DFT results

r2SCAN predicts that cubic RhPtCuGa in F$\bar{4}$3m, no. 216 has an ε$_{2}$ at 3 eV excluding the intraband (Drude) term of 13 and an ε$_{2}$ at 5 eV excluding the intraband (Drude) term of 6.3.